{"formula": "Nb₃CS₂", "sg": "P-3m1", "case": "under an applied pressure of 9 GPa", "xc": "GGA-PBEsol", "lattice constant a [Å]": 3.089, "lattice constant c [Å]": 19.50, "density [g/cm³]": 7.316, "mean distance to the nearest neighbour [Å]": 2.355, "shortest distance from C to its first shell of neighbours [Å]": 2.145, "longest distance from C to its first shell of neighbours [Å]": 2.204}